## amorphous Al₂O₃ with no terminating surface groups, methoxo(methyl)bis(methylcyclopentadienyl)hafnium adsorbed, 1.11 nm² cell, gas at 10 Pa
transition-state theory on rev-vdW-DF2//r2SCAN+rVV10 results
remark: this method missed its lab check on desorption; one patch of a glass that a learned potential made; the adsorbed molecule has a nearly broken bond
log10 of the equilibrium fractional coverage by the intact molecule, ignoring reactions (250 °C): 0.0

## amorphous Si₃N₄ with 4.3 NH₂ and 4.3 NH per 100 Å² of surface, tetrakis(dimethylamido)hafnium adsorbed on a full inhibitor layer of trichloro(propyl)silane (bound by Si(nPr)Cl3 + H* → SiC3H7Cl2* + HCl; 2.6 per nm²), less one molecule per cell,, 1.16 nm² cell
r2SCAN+rVV10 results
remark: a better pose may have been missed; one patch of a glass that a learned potential made; the slab has a lower form
shortest distance from the molecule's Hf to an inhibitor's Cl: 3.64 Å
height of the precursor's Hf above the undisturbed layer's top heavy atom: 2.7 Å
net Bader charge of the adsorbed molecule: 0.01 e

## bare Mo(110), reaction [C4H9O3P]H* + Hf(NMe2)4 → [C4H9O3P]Hf(NMe2)3* + HNMe2 (Hf(NMe2)4 = tetrakis(dimethylamido)hafnium) at a full inhibitor layer of butylphosphonic acid (bound by BuPO3H2 → PC4H10O3* + ½ H2; 5.9 per nm²), 1.54 nm² cell, gas at 10 Pa
transition-state theory on r2SCAN+rVV10 results
remark: not checked against measurements; from a constrained structure, not a true saddle; the final products' energy is unknown; with estimated vibrations
log10 of the net rate per site in s⁻¹, ignoring competing reactions (150 °C): -64.8
log10 of the net rate per site in s⁻¹, ignoring competing reactions (250 °C): -53.6
log10 of the net rate per site in s⁻¹, ignoring competing reactions (350 °C): -46.0

## clean W(110) surface, reaction AlMe3 → AlMe2* + Me* (AlMe3 = trimethylaluminium), 1.13 nm² cell, gas at 10 Pa
transition-state theory on rev-vdW-DF2//r2SCAN+rVV10 results
remark: this method missed its lab check on sticking probabilities; an upper limit; no saddle was found; other bonds change too
log10 of the net rate per site in s⁻¹, ignoring competing reactions (150 °C): 4.5
log10 of the net rate per site in s⁻¹, ignoring competing reactions (250 °C): 4.4
log10 of the net rate per site in s⁻¹, ignoring competing reactions (350 °C): 4.4
log10 of the net rate per site in s⁻¹, ignoring competing reactions (450 °C): 4.1